First-principles data

compound	symmetry	system	theory	remark	result
wurtzite ZnO(10-10) bearing 11.9 F per nm² after fluorination	-	surface Zn atom (bonded to 2 F and O, and to F of the adsorbate; 1.1 Å below the adsorbate-free surface's top heavy atom) beside reacted WF6 (split into F5W (on O and Zn) and F (on Zn)), coverage 0.75 per nm²	r²SCAN on r²SCAN+rVV10 geometries	the surface is metastable, as it has a lower form; other products may be lower	Bader charge on Zn in the ground state 1.46 e; Bader atomic charge q(Zn) in the core-hole final state, hole charge counted 2.08 e
cubic ZnSe	-	V_Se, charge +2	r²SCAN	-	average partial charge from Bader analysis of 4 zinc atoms 3.1 Å away from the defect center 0.77 e; average partial charge from Bader analysis of 12 selenium atoms 4.0 Å away from the defect center -0.79 e
Zn on Ta's site in amorphous Ta4N	-	mean over sites	r²SCAN	a learned potential made the glass	net atomic charge of Zn from Bader analysis -0.37 e; volume enclosed by the zero-flux surfaces around Zn 15.2 Å³; Zn magmom 0 μ_B; minimum interatomic distance to Zn 2.50 Å
HfC	Fm-3m	Zn_i	r²SCAN	-	q_Bader(Zn) 0.41 e; μ(Zn) 0 μ_B; Ω_rel 17.7 Å³; d_min(Zn-C) 2.03 Å; d_min(Zn-Hf) 2.32 Å